Calculated properties

Task: estimate the DFT-HSE06 result for a sulfur dopant on an iodine site (S_I) in orthorhombic Cr2Se2ClI (Pmm2) (substituted fraction x = 1/4) (remark: doubtful: it includes the strain energy of another functional's geometry).
Answer: substitution energy 0.99 eV